Crystal & Symmetry & System & Theory & Moles of Li atoms taken up per mole of host formula units \\
\hline
KFeMo$_{2}$O$_{8}$ & P-3m1 & element: Li & the filling of voids (a learned potential's choice of filling) & 1 \\
Ni2TiSi2O8 & P21/c & element: Li & the filling of voids (a learned potential's choice of filling) & 0.5 \\